| Compound | Symmetry | Case | Theory | Remark | Formation energy from the elements [eV atom⁻¹] | expt. |
|---|---|---|---|---|---|---|
| Ta₂Si | I4/mcm, No. 140 | - | SevenNet-l3i5 (machine-learned potential) | - | -0.56 | formation enthalpy = -125.6 kJ/mol (298 K) |
| full-Heusler VFe₂Al | - | - | DFT (r2SCAN) | doubtful: it includes the strain energy of another functional's geometry | -0.28 | - |
| Ta₂Re₃ | R3̄m, No. 166 | - | DFT-PBEsol | - | -0.17 | - |
| InAl2P2As | I-4m2 | - | PBE+D3(BJ) | doubtful: it includes the strain energy of another functional's geometry | -0.40 | - |
| NiCuAl₂ | P4/mmm, No. 123 | - | DFT (LDA) | - | -0.48 | - |
| CaMg2SbAs | P-3m1 | 2 + 2 superlattice | PET-OMAD-S (machine-learned potential) | - | -0.82 | - |
| Mg₄AgPd₃Sb₄ | P4̄3m, No. 215 | - | DFT-PBEsol | - | -0.54 | - |
| In₂AlNAs₂ | I4̄m2, No. 119 | - | PET-OMAD-S (machine-learned potential) | - | -0.09 | - |
| Mg₂PI | R3̄m, No. 166 | - | PET-OMAD-S (machine-learned potential) | - | -0.83 | - |
| CuAl2-type Ta₂Ni | - | - | DFT (r2SCAN) | - | -0.25 | - |
| AlWCAs | P3m1, No. 156 | - | LAK | - | 0.34 | - |
| TaCo2Ag | P4/mmm | - | DFT-PBEsol | - | 0.05 | - |
| RhCu | Pmmn, No. 59 | - | PET-OMAD-S (machine-learned potential) | - | 0.06 | - |
| SiSn | P6̄m2, No. 187 | - | PET-OMat-S+D3(BJ) (machine-learned potential) | - | 0.13 | - |
| HfZr₂CN₂ | P3m1, No. 156 | - | PET-OMAD-S (machine-learned potential) | - | -1.68 | - |
| HfNbN₂ | P6̄m2, No. 187 | - | DFT (r2SCAN) | - | -1.40 | - |
| AlCu₃ | P6̄m2, No. 187 | - | DFT (r2SCAN) | - | -0.06 | AlCu3 (phase not stated): formation enthalpy = -16.8 kcal/mol (298 K) |
| SrZn₅ | P6/mmm, No. 191 | - | DFT-PBEsol | - | -0.21 | - |
| SnGe₄Si | I4̄m2, No. 119 | - | DFT-PBEsol | - | 0.05 | - |
| HfZrC₂ | P4/nmm, No. 129 | - | DFT-PBE | - | -0.96 | - |
| In₂SeS | R3m, No. 160 | - | rev-vdW-DF2 | - | -0.54 | - |
| YRh2Si2 | I4/mmm | - | DFT-PBEsol | - | -1.18 | - |
| Sr₆SnPbO₂ | Fm3̄m, No. 225 | - | DFT-PBE | - | -1.49 | - |
| SnSiO₄ | Cmmm, No. 65 | - | DFT-PBE | - | -2.02 | - |